{"compound": "3R-TaS2", "system": "atomically thin sheet, 1 layer", "method": "PBE+D3(BJ)", "density of states within about 0.2 eV of the Fermi energy [states/eV per atom]": 0.748}
{"compound": "tetragonal MoAs2", "space_group": "I4/mmm", "method": "RPBE", "density of states within about 0.2 eV of the Fermi energy [states/eV per atom]": 0.672, "mean Fermi speed [10⁵ m/s]": 5.607}
{"compound": "Mo", "method": "revPBE", "density of states within about 0.2 eV of the Fermi energy [states/eV per atom]": 0.616, "mean Fermi speed [10⁵ m/s]": 8.096}
{"compound": "orthorhombic Ta5WC6", "space_group": "Cmmm", "system": "(010) surface, 20.1 Å film", "method": "GGA-PBE", "density of states within about 0.2 eV of the Fermi energy [states/eV per atom]": 0.359}
{"compound": "ε-TaN", "space_group": "P-62m", "system": "(10-10) surface, 10.6 Å film", "method": "PW91", "density of states within about 0.2 eV of the Fermi energy [states/eV per atom]": 0.428}
{"compound": "Ti2GaAl", "space_group": "Pmmm", "system": "(110) surface, 9.3 Å film", "method": "r²SCAN", "density of states within about 0.2 eV of the Fermi energy [states/eV per atom]": 0.981}
{"compound": "B2 SrCd", "method": "LDA (VWN)", "density of states within about 0.2 eV of the Fermi energy [states/eV per atom]": 0.709, "mean Fermi speed [10⁵ m/s]": 5.652}
{"compound": "epsilon-Au3In", "system": "(100) surface, 7.2 Å film", "method": "GGA-PBE", "density of states within about 0.2 eV of the Fermi energy [states/eV per atom]": 0.428}